First-principles data

* Al3B2As5 (space group R3m, no. 160), neutral B vacancy defect (Vac(B)) (site 2 of 2), 70-atom cell: r2SCAN (remark: doubtful: the cells may differ in a second way, such as a distortion that only some of them made, so their differences needn't come from the stated change) mean radial shift ⟨Δr⟩ of the defect's first neighbours (negative if inward) -0.159 angstrom, maximum host-atom displacement Δr_max 1.363 angstrom
* Zr2MoSi2 (space group P4/mbm, no. 127), neutral Zr vacancy defect (Vac(Zr)), 30-atom cell: r2SCAN mean radial shift ⟨Δr⟩ of the defect's first neighbours (negative if inward) -0.120 angstrom, maximum host-atom displacement Δr_max 0.190 angstrom
* HfZrMoN3 (space group P-6m2), neutral Mo vacancy, 48-atom cell: r2SCAN mean radial shift ⟨Δr⟩ of the defect's first neighbours (negative if inward) 0.096 angstrom, maximum host-atom displacement Δr_max 0.126 angstrom
* Fe2Pd5Au (space group Pbam, no. 55), neutral Au antisite on the Pd site (Au(Pd)) (site 3 of 3), 32-atom cell: PBEsol mean radial shift ⟨Δr⟩ of the defect's first neighbours (negative if inward) 0.024 angstrom, maximum host-atom displacement Δr_max 0.046 angstrom
* CaPd2Ag4 (space group I4/mmm), neutral Pd vacancy, 28-atom cell: r2SCAN mean radial shift ⟨Δr⟩ of the defect's first neighbours (negative if inward) -0.034 angstrom, maximum host-atom displacement Δr_max 0.063 angstrom
* BaNi2SnSb (space group P4/nmm, no. 129), neutral Sb vacancy defect (Vac(Sb)), 30-atom cell: r2SCAN mean radial shift ⟨Δr⟩ of the defect's first neighbours (negative if inward) 0.580 angstrom, maximum host-atom displacement Δr_max 0.655 angstrom
* In5Ga2AsSb6 (space group P1), neutral In-on-Ga antisite (next to 2 As and 2 Sb), 28-atom cell: r2SCAN mean radial shift ⟨Δr⟩ of the defect's first neighbours (negative if inward) 0.128 angstrom, maximum host-atom displacement Δr_max 0.131 angstrom
* TiNbMoCo (space group F-43m), neutral Nb-on-Co antisite, 32-atom cell: r2SCAN (remark: doubtful) mean radial shift ⟨Δr⟩ of the defect's first neighbours (negative if inward) 0.054 angstrom, maximum host-atom displacement Δr_max 0.076 angstrom
* Sc4RuCo (space group I422, no. 97), neutral Co vacancy defect (Vac(Co)), 24-atom cell: r2SCAN mean radial shift ⟨Δr⟩ of the defect's first neighbours (negative if inward) 0.063 angstrom, maximum host-atom displacement Δr_max 0.100 angstrom
* Ga4NPAs2 (space group Amm2, no. 38), neutral As antisite on the Ga site (As(Ga)) (next to 2 As and 2 P), 32-atom cell: r2SCAN mean radial shift ⟨Δr⟩ of the defect's first neighbours (negative if inward) 0.044 angstrom, maximum host-atom displacement Δr_max 0.371 angstrom
* BaSr7Ti8O24 (space group Pm-3m, no. 221), neutral O vacancy defect (Vac(O)) (site 1 of 2), 40-atom cell: r2SCAN mean radial shift ⟨Δr⟩ of the defect's first neighbours (negative if inward) 0.077 angstrom, maximum host-atom displacement Δr_max 0.195 angstrom
* PdCuZn2 (space group Fm-3m, no. 225), neutral Zn antisite on the Cu site (Zn(Cu)), 32-atom cell: r2SCAN mean radial shift ⟨Δr⟩ of the defect's first neighbours (negative if inward) 0.040 angstrom, maximum host-atom displacement Δr_max 0.040 angstrom
* Li6PO5Br (space group F-43m), neutral Br vacancy, 52-atom cell: r2SCAN mean radial shift ⟨Δr⟩ of the defect's first neighbours (negative if inward) -0.008 angstrom, maximum host-atom displacement Δr_max 0.009 angstrom
* Hf7ZrN8 (space group P-1, no. 2), neutral N vacancy defect (Vac(N)) (site 1 of 4), 32-atom cell: r2SCAN mean radial shift ⟨Δr⟩ of the defect's first neighbours (negative if inward) 0.013 angstrom, maximum host-atom displacement Δr_max 0.050 angstrom
* CuGa5Te8 (space group P-42m, no. 111), neutral Ga vacancy defect (Vac(Ga)) (site 2 of 2), 28-atom cell: r2SCAN mean radial shift ⟨Δr⟩ of the defect's first neighbours (negative if inward) -0.205 angstrom, maximum host-atom displacement Δr_max 0.243 angstrom
* Zr4PdAg (space group P4/mmm), neutral Zr vacancy (12-fold site), 24-atom cell: r2SCAN mean radial shift ⟨Δr⟩ of the defect's first neighbours (negative if inward) -0.106 angstrom, maximum host-atom displacement Δr_max 0.270 angstrom
* CaRhGe2 (space group C2/m, no. 12), neutral Ge vacancy defect (Vac(Ge)) (site 3 of 3), 32-atom cell: r2SCAN mean radial shift ⟨Δr⟩ of the defect's first neighbours (negative if inward) 0.176 angstrom, maximum host-atom displacement Δr_max 0.374 angstrom
* InBi (space group Cmce, no. 64), neutral Bi antisite on the In site (Bi(In)), 32-atom cell: PBEsol mean radial shift ⟨Δr⟩ of the defect's first neighbours (negative if inward) 0.006 angstrom, maximum host-atom displacement Δr_max 0.162 angstrom
* Zr4InC2Se (space group P-6m2), neutral Zr vacancy (site 1 of 2), 32-atom cell: r2SCAN mean radial shift ⟨Δr⟩ of the defect's first neighbours (negative if inward) 0.131 angstrom, maximum host-atom displacement Δr_max 0.131 angstrom
* Ca2Ir3AuGe4 (space group P-4m2), neutral Ca vacancy, 40-atom cell: r2SCAN mean radial shift ⟨Δr⟩ of the defect's first neighbours (negative if inward) -0.015 angstrom, maximum host-atom displacement Δr_max 0.039 angstrom
* MgCd5Te6 (space group P-4m2, no. 115), neutral Cd vacancy defect (Vac(Cd)) (site 2 of 3), 24-atom cell: r2SCAN mean radial shift ⟨Δr⟩ of the defect's first neighbours (negative if inward) -0.217 angstrom, maximum host-atom displacement Δr_max 0.235 angstrom
* Ca4CuGa (space group I422), neutral Cu vacancy, 24-atom cell: r2SCAN mean radial shift ⟨Δr⟩ of the defect's first neighbours (negative if inward) 0.097 angstrom, maximum host-atom displacement Δr_max 0.240 angstrom
* Cu5Si (space group Cm, no. 8), neutral Cu vacancy defect (Vac(Cu)) (site 1 of 5), 36-atom cell: r2SCAN mean radial shift ⟨Δr⟩ of the defect's first neighbours (negative if inward) -0.034 angstrom, maximum host-atom displacement Δr_max 0.068 angstrom
* Ti2FeRh5B2 (space group P4/mbm, no. 127), neutral B vacancy defect (Vac(B)), 40-atom cell: r2SCAN mean radial shift ⟨Δr⟩ of the defect's first neighbours (negative if inward) 0.001 angstrom, maximum host-atom displacement Δr_max 0.088 angstrom